Simulation summary

SnS-structured monolayer GeSe, at -2% strain along the armchair axis with the other axis held, in a form with no polar shift, on the polar form's lattice
functional: HSE06 on r2SCAN+rVV10 geometries
remark: not checked against measurements
energy measured from that of the polar phase: 418.52 meV per 4-atom cell